Computed values

gaseous AlMe(OEt), name: ethoxo(methyl)aluminium
functional: binary-encounter-Bethe (BEB) theory on Hartree-Fock orbitals with an ωB97M-V threshold
remark: not checked against measurements
maximum total electron-impact ionization cross section: 13.0 Å²
peak position of the electron-impact ionization cross section: 72 eV

isolated Cd⁰–Sb⁰ atom pair, lowest-energy electronic state found
functional: scalar-relativistic r2SCAN
highest occupied one-electron energy level at an internuclear separation of 1.4 Å: -5.55 eV
highest occupied one-electron energy level at an internuclear separation of 1.5 Å: -5.35 eV
highest occupied one-electron energy level at an internuclear separation of 1.6 Å: -5.20 eV
highest occupied one-electron energy level at an internuclear separation of 1.8 Å: -4.94 eV
highest occupied one-electron energy level at an internuclear separation of 2 Å: -4.71 eV
highest occupied one-electron energy level at an internuclear separation of 2.2 Å: -4.50 eV

gas-phase reaction Ti(NMe2)3(OEt) → Ti(NMe2)3 + OEt
functional: a collision-limit estimate on ωB97M-V//PBE0-D3(BJ)
remark: not checked against measurements; unsure, as CCSD(T) disagrees
log10 k∞ (s⁻¹), upper bound, 200 °C: -27.0
log10 k∞ (s⁻¹), upper bound, 300 °C: -18.8
log10 k∞ (s⁻¹), upper bound, 400 °C: -13.1

dissociation of adsorbed SiHBr₃ into adsorbed SiBr₃ and adsorbed H on the Si-terminated (021) surface of C49-TiSi₂ (indexed with a < c < b)
functional: harmonic transition-state theory on r2SCAN+rVV10//rev-vdW-DF2
remark: the same calculation in rev-vdW-DF2 missed its lab check on barriers
200 °C forward rate constant, log10(k/s⁻¹): 11.1
300 °C forward rate constant, log10(k/s⁻¹): 11.3
400 °C forward rate constant, log10(k/s⁻¹): 11.5
log10 of the backward rate constant in site⁻¹ s⁻¹ at 300 °C and unit coverages: 1.7
log10 of the reaction probability per gas-surface collision at 300 °C: -2.2

InGaZnO₄ (amorphous), O atom (bonded to 2 Ga and 1 Zn; 3.54 Å from the defect) at an O vacancy (charge 0; the missing O was bonded to 1 In, 1 Ga and 2 Zn; nearest metals In at 1.7 Å, Zn at 1.9 Å, Zn at 2.1 Å, Ga at 2.6 Å and In at 3.3 Å)
functional: LAK on r2SCAN geometries
remark: such values missed their lab check; a learned potential made the glass
¹⁷O quadrupolar coupling constant C_Q: 3.00 MHz

alpha-aluminum oxide [R3̄c], Hf atom occupying an Al lattice site paired with a C atom occupying an O lattice site, defect charge +1, C1 point symmetry
functional: PBEsol at r2SCAN's lattice
d(C–O) at the defect: 1.664 Å

reaction Al(iPr-amd)* → Al* + iPr-amd* on Al/Ni-terminated NiAl(110), iPr-amd: N,N'-diisopropylacetamidinate
functional: harmonic transition-state theory on r2SCAN+rVV10//rev-vdW-DF2
remark: the same calculation in rev-vdW-DF2 missed its lab check on barriers
200 °C forward rate constant, log10(k/s⁻¹): -13.7
300 °C forward rate constant, log10(k/s⁻¹): -9.3
400 °C forward rate constant, log10(k/s⁻¹): -6.2
log10 of the backward rate constant in site⁻¹ s⁻¹ at 300 °C and unit coverages: 4.8

aqueous conversion of [Ru(C6H4O2)(H2O)4]⁺ (octahedral, doublet, ligand bound by 2 phenolic O) to [Ru(C6H5O2)(OH)(H2O)3]⁺ (octahedral, doublet, ligand bound by 1 phenolic O and 1 phenolic OH, protonated at coordinated phenolic O), balanced by liquid water; ligand, in any protonation state: catecholate
functional: ωB97M-V/SMD//B3LYP-D4 with 12 explicit outer waters and a learned potential's vibrations
remark: not checked against measurements; unsure by about 10 kJ/mol
standard Gibbs free energy change at 25 °C: 21.0 kJ/mol

Au (gold) [Fm3̄m], Pb substituting for Au at an intrinsic stacking fault (ISF) on (111)
functional: r2SCAN (VASP)
Bader charge on Pb at the site closest to the fault plane: 0.7 e
distance from Pb on the site closest to the fault plane to its nearest Au neighbor: 2.984 Å
distance of the Pb atom from its nominal position when occupying the site nearest the fault plane: 0.02 Å
lead Bader net charge away from the fault (bulk-like site): 0.7 e
shortest Pb–Au bond length far from the fault: 2.978 Å
off-center displacement of Pb far from the fault: 0.00 Å

amorphous In-Ga-O with In:Ga = 1:1, O atom (bonded to 2 In and 1 Ga at 1.84 to 2.25 Å), quenched sample no. 4, free of defects
functional: DFT-r2SCAN
remark: such values missed their lab check; a learned potential made the glass
¹⁷O quadrupolar coupling constant C_Q: 5.62 MHz
EFG tensor asymmetry: 0.27

gas-phase reaction GeH3(SMe) → GeH2 + MeSH
functional: transition-state theory on PBE0-D3(BJ)
remark: not checked against measurements; the saddle lies below the separated products
log10 of the HPL rate constant k∞ in s⁻¹ at 200 °C: -7.3
log10 of the HPL rate constant k∞ in s⁻¹ at 300 °C: -3.6
log10 of the HPL rate constant k∞ in s⁻¹ at 400 °C: -1.1

tetragonal PbTiO₃(001) film (space group P4mm) between two short-circuited SrO-terminated SrRuO₃(001) electrodes, 17 cation planes thick, ending in TiO2, cubic perovskite SrRuO3 strained to fit the film, abrupt single-domain model, with Zr in place of all the outermost cations at its top interface
functional: TASK on r2SCAN+rVV10 geometries
remark: not checked against measurements; sensitive to spin; a band edge is near the Fermi level in r2SCAN+rVV10, so carriers may spill into the film; carriers spilled into the film in r2SCAN+rVV10, so barriers and fields reflect a pinned band edge, not the interface
ΔΦBn (mean of top and bottom interfaces, up minus down polarization): 0.82 eV

aqueous Si–N cleavage of the Si(NH₂)₃-N(SiH₃)₂ cluster model of SiN_x with water as the reactant and H₂SO₄ as the promoter, 3 additional explicit water molecules, 1 M preassociated etchant, associative pathway
functional: PBE0-D3(BJ)/SMD//B3LYP-D4
remark: this method missed its lab check; in ωB97M-V/SMD it lies below a neighboring minimum, so is no barrier from that side
TS2 free energy referenced to the free reactants (H-transfer step, T = 25 °C): -46.7 kJ/mol

one Ir atom on free-standing monolayer 1T-ZrS2 with one S vacancy in the upper face
functional: HSE06+rVV10 on r2SCAN+rVV10 geometries
remark: the same calculation in r2SCAN+rVV10 missed its lab check
E_sheet + E_free atom − E_sheet+atom at the most stable site: 6.63 eV
ETS (through-sheet penetration, free atom = 0): -4.63 eV
energy of the most strongly bound site measured from the adatom state on the pristine sheet: -1.50 eV
ETS for penetration vs. adatom on the pristine sheet: 0.51 eV

AlN (aluminum nitride), O atom occupying a N lattice site, lowest-energy configuration for each charge state
functional: DFT-HSE06
remark: not checked against measurements
formation enthalpy change ΔHf of the defect (q = +1, EF = E_VBM) at -1.5% hydrostatic volumetric strain: -16 meV
formation enthalpy change ΔHf of the defect (q = +1, EF = E_VBM) at +1.5% hydrostatic volumetric strain: 15 meV
E_form(ε_biax = -2%) − E_form(ε_biax = 0), (001) plane, q = +1, EF = EV: -205 meV
E_form(ε_biax = +2%) − E_form(ε_biax = 0), (001) plane, q = +1, EF = EV: 195 meV
formation energy at -1% strain under [100] uniaxial stress relative to the unstrained crystal, charge state +1, energetically most favourable orientation, Fermi level at the valence band maximum: -40 meV
formation energy at +1% strain under [100] uniaxial stress relative to the unstrained crystal, charge state +1, energetically most favourable orientation, Fermi level at the valence band maximum: 38 meV

amorphous phase of Si₄O₅N₂, one HCl molecule
functional: rev-vdW-DF2 on r2SCAN+rVV10 geometries
remark: not checked against measurements; a learned potential made the glass; for the intact gas, which may also react with the glass; in some cells a lower path may be missing, or the top is approximate, as no saddle converged
median permeation barrier over 5 cells (highest point on the lowest-barrier path through the glass, relative to the free gas): 2.69 eV
overall diffusion barrier along the optimal minimum-energy path (MEP) through the glass, referenced to the lowest-energy site (5-cell median): 2.80 eV

Ti(OiPr)4 adsorbed on bare W(110), molecular adsorption, coverage 0.67 nm⁻²
functional: r2SCAN+rVV10
shortest Ti-W bond length between adsorbate and surface: 2.66 Å
shortest O-W bond length between adsorbate and surface: 2.03 Å
largest Δr(Ti–O) upon adsorption: 0.306 Å
largest Δr(C–O) upon adsorption: 0.032 Å
largest Δr(C–H) upon adsorption: 0.016 Å

wurtzite Al0.83Sc0.17N with Lu on 8.33% of the cation sites, stress-free, one quasi-random Al36Sc8Lu4N48 cell, single domain
functional: r2SCAN+rVV10
remark: this method missed its lab check
piezoelectric strain coefficient d33: 14.3 pm/V
piezoelectric strain coefficient d31: -5.4 pm/V
piezoelectric strain coefficient d15: -2.7 pm/V
clamped-film piezoelectric coefficient d33,f along c: 8.69 pm/V

wurtzite Al0.75Sc0.25N with Y on 8.33% of the cation sites, stress-free, one quasi-random Al32Sc12Y4N48 cell, lowest unconstrained path found for polarization reversal in 48 formula units
functional: DFT-r2SCAN
remark: not checked against measurements
energy barrier for polarization reversal: 61.9 meV per formula unit

ZrN (zirconium mononitride) [Fm3̄m], H bound to the N vacancy, H adjacent to 6 Zr
functional: DFT-r2SCAN
H LVM energy (lowest of 3 modes, fixed host): 98 meV
second-lowest of the three local vibrational mode energies of H (host atoms fixed): 98 meV
highest vibrational mode energy ħω of H (host atoms fixed): 98 meV

C dangling bond (backed by three Si, a C adatom on the hollow site) near the interface of SiO2 on the polar faces of 4H-SiC (model 4), 0.4 Å from interface 1 on the amorphous SiO₂ side, Si-face (0001) 4H-SiC/SiO₂ interface
functional: DFT-r2SCAN
remark: one site in one model; shallow levels aren't counted
equilibrium charge state for EF = E_VBM of 4H-SiC: 0.00 e
most stable charge state when EF lies at the CBM of 4H-SiC: -1 e

gas-phase dissociation Htfac⁻ → tfac + H⁻, parent molecule: trifluoroacetylacetone (enol), tfac: the neutral radical of the trifluoroacetylacetonato ligand
functional: ωB97M-V//ωB97X-D3(BJ)
remark: not checked against measurements
energy change on dissociation at 0 K: 4.07 eV

loss of Cl⁻ from NiCl(OH) on gas-phase electron attachment to leave neutral Ni(OH)
functional: CCSD(T)//ωB97X-D3(BJ)
remark: not checked against measurements; spin-contaminated
thermochemical onset at 0 K: 0.76 eV

the gas-phase ion-pair formation e⁻ + MnI2 → MnI⁺ + I⁻ + e⁻
functional: r2SCAN-D4//ωB97X-D3(BJ)
remark: not checked against measurements
thermochemical onset at 0 K: 7.85 eV